Simulation summary

MgPbSSe in P-6m2, (11-20) face, 5.9 Å film
functional: r²SCAN
electron affinity: 4.22 eV

ordered TaMo0.75W0.25N in I4mm
functional: GGA-PBEsol
density of states within about 0.4 eV of the Fermi level: 0.241 states/eV per atom
energy of mixing from TaMoN and TaWN in the P4/nmm structure: -0.836 meV/atom

CuNi3SbSn2 in Cm
functional: SevenNet-l3i5 (machine-learned potential)
shear modulus (Hill average): 30.65 GPa
Young's modulus (Hill average): 83.61 GPa
Poisson's ratio (Hill average): 0.364
longitudinal speed of sound in a polycrystal: 4.143 km/s
transverse speed of sound in a polycrystal: 1.916 km/s
elastic Debye temperature: 249.8 K

Ca2Rh in I4/mcm, (100) surface, 10.4 Å film
functional: r²SCAN
mean distance to the nearest neighbour: 2.765 Å
distance between the film's outermost nuclei: 9.420 Å
shortest distance between two atoms: 2.709 Å

Al3As3Ga3P2Sb in Cm
functional: GGA-PBEsol
volume: 22.8 Å³ per atom

C4MoTa4 in I4/m, (1 0 0) face, 6.9 Å film
functional: GGA-PBEsol
surface energy: 2.98 J/m²

MoNb10 in C2/m
functional: GGA-PBEsol
density of states within about 0.4 eV of the Fermi level: 1.265 states/eV per atom

KAl2NbO6 in C2/c, (001) surface, 8.5 Å film
functional: TASK
electron affinity: 2.01 eV